Calculated properties

r2SCAN+rVV10 predicts that Hf(NO3)4 adsorbed on a full inhibitor layer of (dimethylamino)trimethylsilane (bound by SiMe3(NMe2) + H* → SiC3H9* + C2H7N; 2.8 per nm²), less one molecule per cell, on amorphous SiO2 with 4.1 OH/nm² (1.45 nm² supercell) (remark: not checked against measurements; one patch of a glass that a learned potential made; the slab has a lower form) has a molecular adsorption energy (negative if bound) of -1.04 eV.